When Ca₂Co₄Si₃Ta (P-4m2) (on the lattice of Ca2TaIr4Si3) is calculated with SevenNet-0 (machine-learned potential), the bulk modulus is 58 GPa. We ran HISS+SOC on Cu6Sn (R-3m) and found that its density of states within about 0.2 eV of the Fermi level is 0.209 states/eV per atom. We ran r²SCAN on CrFe₅Pt (R3m) (remark: doubtful) and found that its magnetic moment is 1.78 μB per atom. When HfTa₃V₄ (Cmmm) is calculated with MACE-MPA-0 (machine-learned potential), the formation energy is 0.07 eV per atom. We ran GGA-PBEsol on Mg₃S₅SeZn₃ (P1) (+2.4% uniaxial strain along [100], other dimensions held) and found that its electron effective mass is 0.19 electron masses. When CuGaSe₄Si (Aem2) is calculated with DFT-LDA (remark: doubtful: it includes the strain energy of another functional's geometry), the formation energy is -0.36 eV per atom. When AgF₆Na₂Tl (R3) (at 2.5 GPa) is calculated with GLLB-SC, the electron effective mass is 0.73 electron masses. When Fe₄MnNiPt₂ (Pm) is calculated with r²SCAN, the volume is 13.2 Å³ per atom.